Calculated properties

| formula | symmetry | system | method | average Be–As bond length (4 bonds of the defect Be, 64-site supercell, single k-point) [Å] | average Si–As bond length (4 bonds of the defect Si, 64-site supercell, single k-point) [Å] |
|---|---|---|---|---|---|
| zinc-blende AlAs | F-43m | Be on Al's site next to Si on Al's site, charge 0, Cs symmetry | RPBE at r2SCAN's lattice | 2.295 | 2.410 |